First-principles data

When orthorhombic IrCuZn4 in No. 63 is calculated with r²SCAN, the reflectivity (450 nm) is 47 %, the reflectivity (550 nm) is 54 %, the reflectivity (633 nm) is 56 % and the reflectivity (650 nm) is 56 %.
We ran r²SCAN on tetragonal Y2PdPt2 in No. 127 and found that its reflectivity (450 nm) is 50 %, its reflectivity (550 nm) is 51 %, its reflectivity (633 nm) is 50 % and its reflectivity (650 nm) is 51 %.